Ga4Al2N4SbP (Cm) / N12 (remark: doubtful: the cell and its end members may not have kept one structure) / mixing energy relative to Ga2AlN2P and Ga2AlN2Sb in the Imm2 structure: 58.69 meV/atom